Simulation summary

- H–Si–O–Si(NH)–H surface dimer (strain ε = −1%): Quantum ESPRESSO (PBE, equivalent core) shift in 2p binding energy of the Si atom on the left 1.29 eV, 2p core-level shift (CLS) of the right-hand silicon atom 1.48 eV
- H-terminated Si–Si(O)(O) dimer under −0.5% strain: Quantum ESPRESSO (PBE, equivalent core) shift in 2p binding energy of the Si atom on the left 0.41 eV, 2p core-level shift (CLS) of the right-hand silicon atom 2.52 eV
- H2N–Si(O)–Si–NH2 surface dimer under +1% strain: Quantum ESPRESSO (PBE, equivalent core) shift in 2p binding energy of the Si atom on the left 1.01 eV, 2p core-level shift (CLS) of the right-hand silicon atom 0.54 eV
- HO–Si(O)(O)–O–Si–CH3 dimers: VASP (PBE, initial state) shift in 2p binding energy of the Si atom on the left 1.69 eV, 2p core-level shift (CLS) of the right-hand silicon atom 0.37 eV